Computed values

formula	space group	functional	remark	result
InSc2AlSb4	R3m	PBEsol	-	volume 33.2 Å³ per atom
SrRuO4F	C2/m, no. 12	LDA	-	ΔEf -1.97 eV per atom
potassium manganese selenide (KMnSe2)	I-4m2, no. 119	vdW-DF-cx	doubtful: it includes the strain energy of another functional's geometry	ΔEf -0.64 eV per atom
In-Sn compound In5Sn	C2/m, no. 12	PBEsol	-	cell length a 5.968 Å; b-axis length 9.405 Å; length of lattice vector c 6.127 Å; mass per unit volume 7.439 g/cm³; average nearest-neighbour interatomic distance 3.128 Å; ∠(a, c) of the conventional cell 115.9 °